First-principles data

crystal, space group, case, functional, remark, total spin population on the As atoms [electrons], total spin population on the Au atoms [electrons], total spin population on the Ga atoms [electrons]
zincblende gallium arsenide, "F-43m, No. 216", "Au-for-Ga substitution, q = 0, S = 1, approx. C3v", r²SCAN on HSE06 geometries, the ground state is unsure; sensitive to the k-mesh, 1.45, 0.32, 0.24